DFT results

formula	space group	system	method	remark	result
IGZO	No. 10	point defect N_O, ordered-cation cell, O site, neighbours 2 Ga + 2 Zn, d_avg = 2.03 Å, M = 2 μB (q = +1), M = 1 μB (q = 0), metastable at q = +1	DD-r²SCAN	one charge is never the lowest (negative U); such values missed their lab check	vertical emission energy if radiative (electron capture at charge +1) 2.15 eV; vertical photoionization energy (electron release from charge 0) 4.03 eV; vertical emission energy if radiative (hole capture at charge 0) 0.06 eV; vertical photoionization energy (hole release from charge +1) 1.93 eV
titanium diboride	No. 191	migration of the O interstitial	PBEsol on rescaled r²SCAN geometries	not checked against measurements	migration barrier for diffusion within the (001) plane (without zero-point energy) 0.76 eV; migration barrier for diffusion within the (001) plane (with zero-point energy from r2SCAN) 0.73 eV
amorphous MoO3 with 4.1 OH per nm² (a model of molybdenum's native oxide)	-	reaction O-H* + HfCp(NMe2)3 → O-Hf(C5H5)(NMe2)2* + HNMe2 (HfCp(NMe2)3 = (cyclopentadienyl)tris(dimethylamido)hafnium), 1.46 nm² cell, gas at 10 Pa	transition-state theory on r²SCAN+rVV10	this method missed its lab check on sticking probabilities; an upper limit; no saddle was found; one patch of a glass that a learned potential made	log10 of the reaction probability per collision (250 °C) 0.0
gas-phase reaction CF3I → CF2I + F	-	-	a collision-limit estimate on CCSD(T)//PBE0-D3(BJ)	not checked against measurements	log10 of an upper bound on the high-pressure rate constant in s⁻¹ (200 °C) -36.6; log10 of an upper bound on the high-pressure rate constant in s⁻¹ (300 °C) -27.1; log10 of an upper bound on the high-pressure rate constant in s⁻¹ (400 °C) -20.3